Crystal; Space group; Case; Functional; Result; experimental value
AgCuMgF6; P-31c; at 300 K; r2SCAN meta-GGA; "lattice thermal conductivity (a) 2.9 W/(m K); lattice thermal conductivity (b) 2.9 W/(m K); lattice thermal conductivity (c) 1.6 W/(m K)"; -
KInC2O6; R-3, No. 148; temp. 300 K; r2SCAN meta-GGA; "lattice thermal conductivity 3.0 W/(m K); isotopically pure lattice thermal conductivity 3.0 W/(m K); lattice thermal conductivity in 100 nm grains 2.4 W/(m K); lattice thermal diffusivity 1.5 mm²/s; heat capacity weighted anharmonic linewidth percent of frequency 2.6"; -
calcite calcium carbonate; -; temp. 300 K; r2SCAN meta-GGA; "lattice thermal conductivity 3.8 W/(m K); isotopically pure lattice thermal conductivity 3.8 W/(m K); lattice thermal conductivity in 100 nm grains 3.3 W/(m K); lattice thermal diffusivity 1.8 mm²/s; heat capacity weighted anharmonic linewidth percent of frequency 3.0"; thermal conductivity 3.57 W/(m K) (calcite, polycrystal, 298 K, average over crystal orientations)
vanadium disulfate; C2/m, No. 12; temp. 300 K; r2SCAN+U+rVV10; "lattice thermal conductivity 3.7 W/(m K); isotopically pure lattice thermal conductivity 3.7 W/(m K); lattice thermal conductivity in 100 nm grains 3.2 W/(m K); lattice thermal diffusivity 1.7 mm²/s; heat capacity weighted anharmonic linewidth percent of frequency 2.4"; -